Calculated properties

According to r2SCAN+D4, neutral V_Cs in CsBC4N4 (I4_1/a) (40-atom supercell) has a calculated maximum bandgap in the neighbourhood of the Fermi energy of 6.452 eV and a calculated electronic gap between occupied and empty levels of 0.000 eV.
At the PBEsol level, Se_Cl (12-fold site) in Ba2SrCl6 (P-62m) (substituted fraction x = 1/36) shows a calculated maximum bandgap in the neighbourhood of the Fermi energy of 2.663 eV and a calculated electronic gap between occupied and empty levels of 0.317 eV.
According to WC, In substituting for V in tetragonal zircon BiVO4 (I41/amd) (1 in 6) has a calculated maximum bandgap in the neighbourhood of the Fermi energy of 2.085 eV and a calculated electronic gap between occupied and empty levels of 0.000 eV.
According to MS1, In2Al2P3As (Fmm2) has a calculated maximum bandgap in the neighbourhood of the Fermi energy of 1.760 eV and a calculated electronic gap between occupied and empty levels of 1.760 eV.
According to HSE06, Ir substituting for Mg in MgC2 (P42/mnm) (1 in 16) has a calculated maximum bandgap in the neighbourhood of the Fermi energy of 2.675 eV, a calculated electronic gap between occupied and empty levels of 2.675 eV and a total magnetization of the cell of 1 Bohr magnetons.
At the evGW0@r2SCAN level, Se_Cl in KAgRuCl6 (P312) (5.56% Se-doped) shows a calculated maximum bandgap in the neighbourhood of the Fermi energy of 1.214 eV and a calculated electronic gap between occupied and empty levels of 1.211 eV.
According to DD-r2SCANH, S_O (site 2 of 4) in KB2TaO6 (Pmn2_1) (substituted fraction x = 1/24) has a calculated maximum bandgap in the neighbourhood of the Fermi energy of 5.736 eV and a calculated electronic gap between occupied and empty levels of 5.736 eV.
At the DSH level, Bi2Ge3O9 (P6_3/m) shows a calculated maximum bandgap in the neighbourhood of the Fermi energy of 5.651 eV and a calculated electronic gap between occupied and empty levels of 5.651 eV.
According to HSE06, Te_As (next to 4 Ga) in In2Ga3As2Sb3 (Cm) (substituted fraction x = 1/6) has a calculated maximum bandgap in the neighbourhood of the Fermi energy of 0.242 eV and a calculated electronic gap between occupied and empty levels of 0.000 eV.
According to r2SCAN, In3Al3PAs5 (R3) has a calculated maximum bandgap in the neighbourhood of the Fermi energy of 1.308 eV and a calculated electronic gap between occupied and empty levels of 1.308 eV.
At the TASK level, a neutral S interstitial in Y2CS (R-3m) (28-atom cell) shows a calculated maximum bandgap in the neighbourhood of the Fermi energy of 0.762 eV and a calculated electronic gap between occupied and empty levels of 0.762 eV.
According to r2SCAN+rVV10, F_O (site 3 of 7) in K2Mo2O7 (dipotassium dimolybdate) (P-1) (substituted fraction x = 1/28) (remark: doubtful) has a calculated maximum bandgap in the neighbourhood of the Fermi energy of 2.495 eV.
According to PBEsol, Ga_Si in BaUSi2O8 (Cmcm) (substituted fraction x = 1/4) has a calculated maximum bandgap in the neighbourhood of the Fermi energy of 2.063 eV and a calculated electronic gap between occupied and empty levels of 0.000 eV.
At the mBEEF level, Ga_Cu in wurtzite-stannite CZSiS (12.5% Ga-doped) shows a calculated maximum bandgap in the neighbourhood of the Fermi energy of 1.717 eV and a calculated electronic gap between occupied and empty levels of 1.717 eV. In experiments on undoped Cu2ZnSiS4 (orthorhombic, wurtzite-derived, Pmn21), the band gap is 3.04 eV.
According to HSE06, Re_Nb in InNbO4 (indium orthoniobate) (P2/c) (substituted fraction x = 1/4) has a calculated maximum bandgap in the neighbourhood of the Fermi energy of 2.099 eV, a calculated electronic gap between occupied and empty levels of 1.861 eV, a total magnetization of the cell of 2 Bohr magnetons and a largest local magnetic moment (spin contribution) of 1.046 Bohr magnetons.
According to HSE12s, Cd_Al (site 3 of 3) in Sc2InAl3N6 (Pmm2) (substituted fraction x = 1/12) has a calculated maximum bandgap in the neighbourhood of the Fermi energy of 1.369 eV, a calculated electronic gap between occupied and empty levels of 0.773 eV, a total magnetization of the cell of 1 Bohr magnetons and a largest local magnetic moment (spin contribution) of 0.213 Bohr magnetons.
At the r2SCAN+D3(BJ) level, YWN3 (R3c) shows a calculated maximum bandgap in the neighbourhood of the Fermi energy of 1.886 eV and a calculated electronic gap between occupied and empty levels of 1.886 eV.
At the DD-RSH-CAM level, Bi_S (site 3 of 3) in HfS3 (hafnium trisulphide) (P2_1/m) (substituted fraction x = 1/24) (remark: doubtful) shows a calculated maximum bandgap in the neighbourhood of the Fermi energy of 0.781 eV. Experimentally, undoped HfS3 (ZrSe3 type, P21/m) has an optical gap of 2.8 eV (optical absorption).
At the B3PW91 level, Te_S in Ag2HgSiS2Se2 (Fmm2) (substituted fraction x = 1/8) shows a calculated maximum bandgap in the neighbourhood of the Fermi energy of 1.264 eV and a calculated electronic gap between occupied and empty levels of 1.264 eV.
According to LDA, In2Ga2P3As (Pm) has a calculated maximum bandgap in the neighbourhood of the Fermi energy of 0.258 eV and a calculated electronic gap between occupied and empty levels of 0.258 eV.
According to RS-DDH+SOC, MgCd5S2Te4 (P1) has a calculated maximum bandgap in the neighbourhood of the Fermi energy of 1.115 eV and a calculated electronic gap between occupied and empty levels of 1.115 eV.
According to HSE06+D3(BJ), C_B (site 2 of 2) in BS2 (boron disulfide) (P2_1/c) (substituted fraction x = 1/8) has a calculated maximum bandgap in the neighbourhood of the Fermi energy of 1.719 eV, a calculated electronic gap between occupied and empty levels of 1.719 eV, a total magnetization of the cell of 1 Bohr magnetons and a largest local magnetic moment (spin contribution) of 0.343 Bohr magnetons.
At the HSE06 level, neutral Ag_Sb in LiAg2SbS4 (I-4) (32-atom supercell) (remark: doubtful: a missing or small moment may come from starting with too little spin, or none) shows a calculated maximum bandgap in the neighbourhood of the Fermi energy of 1.182 eV and a calculated electronic gap between occupied and empty levels of 0.000 eV.
At the rev-vdW-DF2 level, Ag substituting for Te (6-fold site) in Te4O9 (R-3) (1 in 8) shows a calculated maximum bandgap in the neighbourhood of the Fermi energy of 1.181 eV and a calculated electronic gap between occupied and empty levels of 0.000 eV.
According to HSE12, BaTiO3 (barium metatitanate) (Amm2) has a calculated maximum bandgap in the neighbourhood of the Fermi energy of 4.314 eV and a calculated electronic gap between occupied and empty levels of 4.314 eV. Measurements on BaTiO3 (perovskite) find a band gap of 3.2 eV (approximate, undoped).
At the HISS level, BaB2PbO6 (R-3) shows a calculated maximum bandgap in the neighbourhood of the Fermi energy of 4.535 eV and a calculated electronic gap between occupied and empty levels of 4.535 eV.
At the HISS level, Rb2CoNi2S4 (Fmmm) shows a calculated maximum bandgap in the neighbourhood of the Fermi energy of 2.823 eV, a calculated electronic gap between occupied and empty levels of 2.823 eV and a largest local magnetic moment (spin contribution) of 1.055 Bohr magnetons.
At the DD-r2SCANH level, Re_Nb in Mg3Nb6O11 (P-3m1) (substituted fraction x = 1/12) shows a calculated maximum bandgap in the neighbourhood of the Fermi energy of 1.229 eV and a calculated electronic gap between occupied and empty levels of 1.229 eV.
According to HSEsol, neutral V_Sn in SnGeSi2Se8 (C2) (48-atom supercell) has a calculated maximum bandgap in the neighbourhood of the Fermi energy of 1.272 eV, a calculated electronic gap between occupied and empty levels of 1.272 eV, a total magnetization of the cell of 2 Bohr magnetons and a largest local magnetic moment (spin contribution) of 0.433 Bohr magnetons.
According to HSE06, a neutral Pt vacancy (site 2 of 4) in Ti2PtNiGe2 (Pm) (48-atom cell) has a calculated maximum bandgap in the neighbourhood of the Fermi energy of 0.618 eV and a calculated electronic gap between occupied and empty levels of 0.618 eV.
According to HSE06, neutral V_Rb in Rb2CuF5 (P4/mmm) (32-atom supercell) (remark: doubtful) has a calculated maximum bandgap in the neighbourhood of the Fermi energy of 0.356 eV, a calculated electronic gap between occupied and empty levels of 0.000 eV, a total magnetization of the cell of 5 Bohr magnetons and a largest local magnetic moment (spin contribution) of 0.883 Bohr magnetons.
At the LAK level, Sb_Si (next to 3 Ge and 1 Si) in SiGe (Amm2) (biaxial ε∥ = +1.5% on (10-10), 25% Sb) shows a calculated maximum bandgap in the neighbourhood of the Fermi energy of 0.335 eV and a calculated electronic gap between occupied and empty levels of 0.000 eV. In the lab, Si0.5Ge0.5 (alloy, amorphous) shows an optical gap of 1.45 eV (film, hydrogenated a-Si,Ge:H, about 50 at.% Ge, glow discharge, Tauc plot).